r2SCAN run on excess helium atom in a-Ti35Al15N50, mean over cells, most stable site half filled in equilibrium with ideal He gas (remark: not checked against measurements; the glass itself settled at a site, which makes this unsure; a most stable site has a host atom moved to another place, and a lower one may have been missed; a learned potential made the glass) finished: base-10 logarithm of the gas pressure in bar at 25 °C = 17.3, base-10 logarithm of the gas pressure in bar at 100 °C = 15.0, base-10 logarithm of the gas pressure in bar at 400 °C = 10.9
r2SCAN run on excess chlorine atom in a-W2C, mean over cells, most stable site half filled in equilibrium with ideal Cl2 gas (remark: not checked against measurements; a most stable site has a host atom moved to another place, and a lower one may have been missed; a site's energy may be too low, if the glass itself settled; a learned potential made the glass) finished: base-10 logarithm of the gas pressure in bar at 25 °C = 62.8, base-10 logarithm of the gas pressure in bar at 100 °C = 52.2, base-10 logarithm of the gas pressure in bar at 400 °C = 33.1